We ran PBEsol on a thin film exposing the (001) face of intermetallic Mn4Al3 (around 10 Å thick, {100} surface in the parent cubic setting, substitutional In on the outermost Al sites) and found that its work function is 4.4 eV.

We ran r2SCAN on a thin film exposing the (10-11) face of intermetallic AgCu2Sn4 (thickness: approx. 7 Å, indexing: ordered cell, substitution: Al for outermost Sn) and found that its work function is 4.2 eV.

We ran r2SCAN on the (100) surface plane of Cu8Si (copper silicide) [I4/mmm, No. 139] (3.8-Å-thick slab) and found that its work function is 4.2 eV.

We ran r2SCAN on Li4CuNBr2 (100) [Immm, No. 71] (9.1-Å-thick slab) and found that its work function is 3.2 eV.

When intermetallic SrCa3Zn2 (110) [P4mm, No. 99] (7.9-Å-thick slab) is calculated with PBEsol, the work function is 2.9 eV.

When the (100) surface plane of Hf3Si2 (hafnium silicide) [P4/mbm, No. 127] (10.5-Å-thick slab) is calculated with BEEF-vdW, the work function is 4.0 eV.

When the (11-20) surface plane of LaScNi2Si2 (lanthanum scandium nickel silicide) [P-3m1, No. 164] (8.2-Å-thick slab) is calculated with HISS, the work function is 3.9 eV.

We ran r2SCAN on AuAsTe (001) [Pnma, No. 62] (8.6-Å-thick slab) and found that its work function is 5.1 eV.

When intermetallic Ni5Al3 (100) [Pbam, No. 55] (7.4-Å-thick slab) is calculated with BLYP, the work function is 3.8 eV.

When intermetallic Sc3Ga (111) [Pm-3m, No. 221] (10.0-Å-thick slab) is calculated with HSE12s, the work function is 3.7 eV.

When intermetallic ZrTiPd2 (110) [P4/mmm, No. 123] (8.7-Å-thick slab) is calculated with LDA, the work function is 3.7 eV.

We ran r2SCAN on the (110) surface plane of VRhSb (vanadium rhodium antimonide) [F-43m, No. 216] (8.5-Å-thick slab) and found that its work function is 4.6 eV.

When intermetallic Nb2Cu (100) [I4/mcm, No. 140] (12.5-Å-thick slab) is calculated with HSE06, the work function is 3.7 eV.

When intermetallic Hf5CoZn4 (110) [P4/mmm, No. 123] (4.6-Å-thick slab) is calculated with v2-sregTM, the work function is 4.2 eV.

We ran r2SCAN on intermetallic Sc2ZnAl2 (100) [P4/mbm, No. 127] (6.5-Å-thick slab) and found that its work function is 3.5 eV.

When the (10-10) surface plane of ZrIrAs (zirconium iridium arsenide) [P-62m, No. 189] (5.7-Å-thick slab) is calculated with HSE06 (remark: doubtful: the cells may differ in a second way, such as a distortion that only some of them made, so their differences needn't come from the stated change), the work function is 3.8 eV.

When intermetallic Y3Au2Ga (110) [P4/mmm, No. 123] (5.0-Å-thick slab) is calculated with r²SCAN+SOC, the work function is 3.4 eV.

When intermetallic MgLaAu2Zn2 (11-20) [P-3m1, No. 164] (8.9-Å-thick slab) is calculated with AM05, the work function is 3.4 eV.

When intermetallic Ti4CoZn3 (110) [P4/mmm, No. 123] (4.3-Å-thick slab) is calculated with HSEsol (remark: doubtful), the work function is 4.2 eV.

When intermetallic Ba2PtAuAl4 (010) [Amm2, No. 38] (8.5-Å-thick slab) is calculated with r2SCAN, the work function is 3.8 eV.

We ran HSE06 on the (010) surface of TaMoN [Cm] (5.9 Å film) (remark: doubtful: the cells may differ in a second way, such as a distortion that only some of them made, so their differences needn't come from the stated change) and found that its work function is 3.2 eV.

We ran r2SCAN on intermetallic Rh2Co (10-10) [P-3m1, No. 164] (4.6-Å-thick slab) and found that its work function is 4.7 eV.

When a (11-20) film of AuSnAs (about 8 Å thick (on the ordered crystal's own axes), with Li for the outermost Au) is calculated with HSE06, the work function is 3.8 eV.

When intermetallic La4Ag3Sn (100) [I4/mmm, No. 139] (10.8-Å-thick slab) is calculated with r²SCAN+SOC, the work function is 3.0 eV.